NiVTe2 [Pmna] by r²SCAN+SOC => V orbital magnetic moment (spin quantization axis along a) -0.004 μ_B